YCu2Si2 (P4/nmm), (112) surface by r²SCAN -> surface energy per unit area 1.29 J/m2
YFe2Al10(021) surface (No. 63) by r²SCAN -> surface energy per unit area 1.42 J/m2
Y6FeBi2(0001) surface (No. 189) by r²SCAN -> surface energy per unit area 1.10 J/m2
Sm2Ir2Cu(001) surface (No. 71) by r²SCAN -> surface energy per unit area 1.28 J/m2
TaI4(112) surface (No. 12) by r²SCAN+rVV10 (remark: may be polar) -> surface energy per unit area 0.28 J/m2
TiW3N4(221) surface (No. 221) by r²SCAN (remark: perhaps lowered by a distortion) -> surface energy per unit area 0.42 J/m2
LaAg4Ga2 (Cmmm), (130) surface by r²SCAN -> surface energy per unit area 1.03 J/m2
B2 InTe(100) surface by r²SCAN+rVV10 (remark: perhaps lowered by a distortion) -> surface energy per unit area 0.20 J/m2
ordered CsTe0.5Se1.5(100) surface (No. 14) by r²SCAN+rVV10 -> surface energy per unit area 0.18 J/m2
CuAlGeS4(110) surface (No. 82) by r²SCAN -> surface energy per unit area 0.63 J/m2
NdCuAg (C2/m), (001) surface by r²SCAN -> surface energy per unit area 1.06 J/m2
graphite (C) (No. 194), (0001) facet by r²SCAN+rVV10 -> surface energy per unit area 0.21 J/m2; vs experiment: surface energy 0.11 J/m² (graphite, (0001) face, basal plane, approximate)
ZrPd(111) surface (No. 63) by r²SCAN+rVV10 -> surface energy per unit area 1.85 J/m2
Lu6Te2S(110) surface (No. 14) by r²SCAN -> surface energy per unit area 0.94 J/m2
LiAlSnSe4(101) surface (No. 82) by r²SCAN+rVV10 (remark: may be polar) -> surface energy per unit area 0.61 J/m2
CsYTe4 (P4/nbm), (111) surface by r²SCAN+rVV10 -> surface energy per unit area 0.44 J/m2